ZrSiC2 (Cm), -3% uniaxial strain along [001], other dimensions held by HSE06@PBE -> computed lowest direct bandgap 0.612 eV